## monoclinic HfO2 (P21/c), Mn on Hf's site, net spin 4 μB at charge +1 and 3 μB at charge 0
HISS results
remark: the spin is unsure; such values missed their lab check
spectral width of the emission at T = 0 K (e⁻ capture, initial q = +1): 0.56 eV